Calculated properties

HSE06 hybrid DFT gives a W–Si defect pair (W$_{Hf}$–Si$_{Hf}$) in monoclinic hafnia [No. 14] (total magnetization (μB): 1 for q = +1, 2 for q = 0, metastable minimum for q = 0) (remark: the host also self-traps holes; such values missed their lab check) an emission bandwidth at 0 K for hole capture by a center of charge 0 of 0.53 eV.

DD-r2SCAN predicts that a vacancy–Be defect pair (V$_{N}$–Be$_{Al}$) in wurtzite aluminum nitride [No. 186] (net magnetization 0 μB (q = +2), 1 μB (q = +1)) (remark: such values missed their lab check) has an emission bandwidth at 0 K for electron capture by a center of charge +2 of 0.56 eV and an emission bandwidth at 0 K for hole capture by a center of charge +1 of 0.56 eV.